Q: What does optB88-vdW//rev-vdW-DF2 give for surface decomposition of Ru(C₂H₄)* to Ru* + C₂H₄* over Ru(101̄1) (remark: this method puts whole depositions too far uphill)?
A: The reaction energy relative to isolated adsorbed species, without coadsorbate interactions is -0.01 eV.

Q: What does optB88-vdW//rev-vdW-DF2 give for isomerization of the cyclic adsorbate cyclo[CCCHCHCHCH]* to ring-opened CHCHCHCHCC* on Mo(111) (remark: not checked against measurements)?
A: The reaction energy relative to isolated adsorbed species, without coadsorbate interactions is -0.24 eV.

Q: What does RPBE//rev-vdW-DF2 give for the dissociation of adsorbed CH₂C into adsorbed CHC and H on O-precovered Ir(111) (7.8 O atoms per nm²) (surface cell area 1.03 nm²) (remark: not checked against measurements)?
A: The reaction energy relative to isolated adsorbed species, without coadsorbate interactions is 1.37 eV.

Q: What does HSE06-D3(BJ)//r2SCAN+rVV10 give for the reaction BuSH → SBu* + H* (by S-H scission, opening one of the surface's Si-Si bonds; BuSH = butanethiol) on H-terminated Si(100)-(2×1), one H per surface dimer atom (1.18 nm² supercell) (remark: not checked against measurements)?
A: The energy change of reaction from isolated reactants to adsorbed products is -0.91 eV.

Task: estimate the r2SCAN+rVV10//rev-vdW-DF2 result for the reaction SiH3SiH2* → SiH3* + SiH2* on Si-terminated CoSi2(111) (remark: not checked against measurements; a bond is so stretched that an adsorbate may be little more than its pieces).
Answer: reaction energy relative to isolated adsorbed species, without coadsorbate interactions -0.26 eV

Q: What does rev-vdW-DF2//r2SCAN+rVV10 give for the etch step *Cu + *Cl → CuCl(g) (the Cu is an adatom, and takes Cl from the terrace) on Cl-covered Cu(100) (1.0 Cl atoms per nm² on the terrace) (1.01 nm² surface cell) (remark: not checked against measurements)?
A: The reaction energy with the separated products as the final state is 2.81 eV, the energy change of the surface reaction up to the adsorbed products, without desorption is 0.11 eV and the desorption energy of the gaseous reaction product is 2.69 eV.

Task: estimate the optB88-vdW//r2SCAN+rVV10 result for the reaction O-H* + Mo(NtBu)2(NMe2)2 → O-Mo(NtBu)2(NMe2)* + HNMe2 (Mo(NtBu)2(NMe2)2 = bis(tert-butylimido)bis(dimethylamido)molybdenum) at a full inhibitor layer of acetic acid (bound by AcOH + OH* → C2H3O2* + H2O; 3.4 per nm²), less one molecule per cell, on amorphous SiO2 with 4.1 OH per nm² (1.45 nm² cell) (remark: not checked against measurements; one patch of a glass that a learned potential made; the separated products may be too high; the slab has a lower form).
Answer: reaction energy from the separated reactants to the separated products -1.17 eV

Q: What does rev-vdW-DF2 give for the splitting of adsorbed RhF into rhodium and fluorine adatoms on the (111) face of rhodium already covered with 15.9 silicon atoms per square nanometer (surface cell area 1.01 nm²) (remark: this method puts whole depositions too far uphill)?
A: The reaction energy relative to isolated adsorbed species, without coadsorbate interactions is -0.66 eV.

Q: What does r2SCAN+rVV10//rev-vdW-DF2 give for the reaction Al(CH3)3* → Al(CH3)2* + CH3* on Al/Ni-terminated NiAl(110) precovered with 8.5 CO per nm² (0.94 nm² cell) (remark: this method puts whole depositions too far uphill; it may split as it lands)?
A: The reaction energy relative to isolated adsorbed species, without coadsorbate interactions is -0.11 eV.

Task: estimate the RPBE//rev-vdW-DF2 result for SiBr₃N(CH₃)₂* dissociation to SiBr₂N(CH₃)₂* + Br* over Si-terminated TiSi(210) (lattice constants b < c < a) (remark: not checked against measurements).
Answer: reaction energy relative to isolated adsorbed species, without coadsorbate interactions -1.31 eV

Task: estimate the r2SCAN+rVV10//rev-vdW-DF2 result for the decomposition of adsorbed SiH₃N(C(CH₃)(NCH₃))(CH₃) to adsorbed SiH₂N(C(CH₃)(NCH₃))(CH₃) and adsorbed H over Ni-terminated δ-Ni₂Si(100) (indexed with b < a < c) (remark: not checked against measurements).
Answer: reaction energy relative to isolated adsorbed species, without coadsorbate interactions -0.46 eV

Task: estimate the optB88-vdW//rev-vdW-DF2 result for the reaction MoBr4* + SiH3* → MoBr3* + SiH3Br* on Si-terminated Mo3Si(110) (remark: this method puts whole depositions too far uphill).
Answer: reaction energy relative to isolated adsorbed species, without coadsorbate interactions -0.49 eV

Task: estimate the r2SCAN+rVV10//rev-vdW-DF2 result for Mo(NH₂)(HF)F_ads → Mo(NH₂)F_ads + HF_ads on Mo₂N(001) (β phase, Mo/N surface termination) (remark: this method puts whole depositions too far uphill).
Answer: reaction energy relative to isolated adsorbed species, without coadsorbate interactions 0.04 eV

Task: estimate the rev-vdW-DF2 result for the reaction CH3Br* → CH3* + Br* on Si-terminated C54-TiSi2(111) (remark: not checked against measurements).
Answer: reaction energy relative to isolated adsorbed species, without coadsorbate interactions -1.26 eV

Q: What does optB88-vdW//r2SCAN+rVV10 give for the reaction N-H* + Ru(dmpd)2 → N-Ru(dmpd)* + Hdmpd (Ru(dmpd)2 = bis(2,4-dimethylpentadienyl)ruthenium) at a full inhibitor layer of acetylacetone (enol) (bound by Hacac + NH2* → C5H7O2* + NH3; 3.4 per nm²), less one molecule per cell, on amorphous Si₃N₄, surface groups: 4.3 NH₂/nm² + 4.3 NH/nm² (1.16 nm² supercell) (remark: not checked against measurements; its edge-sharing tetrahedra may be unusually reactive; one patch of a glass that a learned potential made; the slab has a lower form)?
A: The energy change of reaction from isolated reactants to adsorbed products is 1.53 eV and the reaction energy from the separated reactants to the separated products is 1.68 eV.

Task: estimate the r2SCAN+rVV10//rev-vdW-DF2 result for the reaction CH3C(CH2)CH2* → CH3C(CH)CH2* + H* on N-terminated ε-TaN(10-11) (remark: not checked against measurements).
Answer: reaction energy relative to isolated adsorbed species, without coadsorbate interactions -0.82 eV

Task: estimate the r2SCAN+rVV10//rev-vdW-DF2 result for the decomposition SiHF* → SiH* + F* over MnP-structured RhSi (011), Si termination, axes b < a < c (remark: not checked against measurements).
Answer: reaction energy relative to isolated adsorbed species, without coadsorbate interactions -0.03 eV

Q: What does rev-vdW-DF2 give for the elementary step W(CH₃)* + * → W(CH₂)* + H* on tetragonal WSi₂(112) with Si termination (remark: this method puts whole depositions too far uphill)?
A: The reaction energy relative to isolated adsorbed species, without coadsorbate interactions is 0.00 eV.

Task: estimate the RPBE//rev-vdW-DF2 result for the reaction SiH2I2* → SiH2I* + I* on Si-terminated ZrSi2(021) (axes c < a < b) (remark: not checked against measurements).
Answer: reaction energy relative to isolated adsorbed species, without coadsorbate interactions -1.76 eV

Task: estimate the rev-vdW-DF2 result for loss of a C atom from CHCHC* to the Ni/Si-terminated NiSi(111) surface, leaving C₂H₂* + C* (remark: not checked against measurements; the surface itself rearranges).
Answer: reaction energy relative to isolated adsorbed species, without coadsorbate interactions 0.27 eV